4H-SiC, doped with 10^20 cm⁻³ Al, grown at 1800 °C with anion share 0.8 was studied in our DFT code (r2SCAN) (remark: in holes, at the solubility limit), where its log₁₀ of the upper limit on doping in cm⁻³ equals 19.90.
SnSe, doped with 10^19.65 cm⁻³ Na, grown at 700 °C with anion share 1 was studied in VASP (PBEsol with hybrid band edges) (remark: in holes, at the solubility limit), where its log₁₀ of the upper limit on doping in cm⁻³ equals 20.44.
Within VASP (PBEsol), a crystal of germanium grown at 875 °C with gallium impurities at a density of 10^20.2 cm⁻³ (remark: in holes, at the solubility limit) is found to have a log₁₀ of the upper limit on doping in cm⁻³ of 20.94.
SnS, doped with 10^18.56 cm⁻³ Na, grown at 300 °C with anion share 1 was studied in VASP (PBEsol with hybrid band edges) (remark: in holes, at the solubility limit), where its log₁₀ of the upper limit on doping in cm⁻³ equals 19.70.
Within VASP (PBEsol), GaAs, doped with 10^20.3 cm⁻³ Be, grown at 600 °C with anion share 0.7 (remark: in holes, at the solubility limit) is found to have a log₁₀ of the upper limit on doping in cm⁻³ of 20.65.
aluminum-doped 4H-SiC with a doping concentration of 10^19.3 cm⁻³, grown at 2175 °C, an anion share of 1 and a hydrogen pressure of 10^−1 bar was studied in HSE06 defect energies in mass action (remark: hydrogen from H2 or its compound with the anion, whichever gives it the lower chemical potential; in holes, at the solubility limit), where its log₁₀ of the upper limit on doping in cm⁻³ equals 19.33.
Within VASP (PBEsol with hybrid band edges), niobium-doped WS<sub>2</sub> with a dopant concentration of 10^20.6 cm⁻³, grown at 800 °C and anion share 1 (remark: in holes, at the solubility limit) is found to have a log₁₀ of the upper limit on doping in cm⁻³ of 19.61.